Calculated properties

bare Pt(111) surface, surface Pt atom (bonded to 9 Pt, and to C of the adsorbate; 0.2 Å above the adsorbate-free surface's top heavy atom) beside the adsorbed product of the step InMe3 → InMe2* + Me*, coverage 0.94 per nm² by r2SCAN on r2SCAN+rVV10 geometries (remark: the program warned about the relaxation's electronic state; the product may have lower forms) => ground-state Bader charge of Pt 0.07 e, atoms-in-molecules (AIM) charge on Pt with the core vacancy present and its charge counted 0.09 e